Q: What does HSE06 give for MgMnSTe [Pmc21]?
A: The largest atomic spin magnetic moment is 4.525 Bohr magnetons.

Task: estimate the PBEsol result for the (110) surface of Sc5IrIn4 [P4/mmm] (4.5 Å film).
Answer: largest atomic spin magnetic moment 0.000 Bohr magnetons